Computed values

TiTaW<sub>4</sub> in No. 65 was studied in r2SCAN, where its product of resistivity and electron mean free path along the least favourable axis equals 15.1 ×10⁻¹⁶ Ω m².

CaRuCu in No. 74 was studied in r2SCAN, where its product of resistivity and electron mean free path along the least favourable axis equals 32.3 ×10⁻¹⁶ Ω m².

Zr<sub>2</sub>TaC<sub>3</sub> in No. 62 was studied in r2SCAN, where its product of resistivity and electron mean free path along the least favourable axis equals 16.8 ×10⁻¹⁶ Ω m².

Sn<sub>5</sub>Te<sub>7</sub> in No. 164 was studied in r²SCAN+rVV10, where its product of resistivity and electron mean free path along the least favourable axis equals 47.4 ×10⁻¹⁶ Ω m².

Ba<sub>2</sub>Ni<sub>2</sub>Zn in No. 71 was studied in r2SCAN, where its product of resistivity and electron mean free path along the least favourable axis equals 34.2 ×10⁻¹⁶ Ω m².

Within r2SCAN, TiW<sub>4</sub>Si<sub>10</sub> in No. 139 is found to have a product of resistivity and electron mean free path along the least favourable axis of 179 ×10⁻¹⁶ Ω m².

Hf<sub>3</sub>Zr<sub>2</sub>Pt<sub>3</sub> in No. 193 was studied in r2SCAN, where its product of resistivity and electron mean free path along the least favourable axis equals 44.4 ×10⁻¹⁶ Ω m².

ZrCu<sub>2</sub>Al<sub>5</sub> in No. 139 was studied in r2SCAN, where its product of resistivity and electron mean free path along the least favourable axis equals 31.8 ×10⁻¹⁶ Ω m².